Task: estimate the PBEsol result for ScCdInO4 [#160] (-2% isotropic strain within the (11-20) plane) (remark: doubtful).
Answer: directionally averaged hole effective mass (harmonic mean) 1.637 m_0

Q: What does r2SCAN give for BaPbSn2O6 [Amm2] (+0.5% biaxial strain in the (001) plane)?
A: The directionally averaged hole effective mass (harmonic mean) is 1.437 m_0, the total energy per atom referenced to zero strain is 0.684 meV atom⁻¹ and the half-trace of the in-plane stress tensor (compression negative) is 1.560 GPa.

Q: What does PBE give for Pb2ZrHfO6 [#99]?
A: The directionally averaged hole effective mass (harmonic mean) is 0.626 m_0.

Q: What does PBE+D3 give for GaAl3O6 [R3] (-2.4% biaxial strain in the (0001) plane) (remark: doubtful)?
A: The directionally averaged hole effective mass (harmonic mean) is 1.894 m_0.

Q: What does LDA give for GeSiP2 [P3m1] (remark: doubtful)?
A: The directionally averaged hole effective mass (harmonic mean) is 0.471 m_0.

Task: estimate the PBEsol result for ordered GaP0.4As0.6 [#8] ([100] axis strained uniaxially by +1.5%).
Answer: directionally averaged hole effective mass (harmonic mean) 0.123 m_0, total energy per atom referenced to zero strain 1.926 meV atom⁻¹ and uniaxial tensile stress (negative in compression) 2.018 GPa

Task: estimate the PBE+rVV10L result for a 2D sheet of ordered W0.5Mo0.5Te2 (both in-plane lattice constants changed by -1.2%).
Answer: directionally averaged hole effective mass (harmonic mean) 0.583 m_0

Q: What does revPBE give for LiAsP3O10H [#5]?
A: The directionally averaged hole effective mass (harmonic mean) is 1.244 m_0.

Task: estimate the GLLB-SC result for ordered Ge0.5Si0.5O2 [#5] (+1.6% isotropic strain within the (001) plane) (remark: doubtful).
Answer: directionally averaged hole effective mass (harmonic mean) 4.348 m_0

Q: What does GFN1-xTB (tight binding) give for GeSi2N4 [#6] (+1.5% isotropic strain within the (001) plane)?
A: The directionally averaged hole effective mass (harmonic mean) is 1.903 m_0, the total energy per atom referenced to zero strain is 4.422 meV atom⁻¹ and the half-trace of the in-plane stress tensor (compression negative) is 4.021 GPa.

Task: estimate the PBEsol result for tetragonal lead titanium oxide [#99] ([110] axis strained uniaxially by -0.8%).
Answer: directionally averaged hole effective mass (harmonic mean) 0.470 m_0, total energy per atom referenced to zero strain 0.253 meV atom⁻¹ and uniaxial tensile stress (negative in compression) -1.130 GPa

Task: estimate the PBE+D3 result for In3GaAl2N6 [#8] (-1% isotropic strain within the (100) plane).
Answer: directionally averaged hole effective mass (harmonic mean) 0.340 m_0